When the reaction [CHO2]* + HfCp(NMe2)3 → NMe2* + [CHO2]Hf(C5H5)(NMe2)2* (HfCp(NMe2)3 = (cyclopentadienyl)tris(dimethylamido)hafnium) at a full inhibitor layer of HCOOH (bound by HCOOH → CHO2* + ½ H2; 7.4 per nm²), less one molecule per cell, on pristine W(110) (1.48 nm² cell) is calculated with r2SCAN+rVV10 (remark: an unconfirmed saddle), the Bader atomic charge of the W atom taking part in the reaction, at the transition state is 0.16 e, the Bader atomic charge of the O atom taking part in the reaction, at the transition state is -1.30 e, the Bader atomic charge of the Hf atom taking part in the reaction, at the transition state is 2.42 e and the Bader atomic charge of the N atom taking part in the reaction, at the transition state is -1.13 e.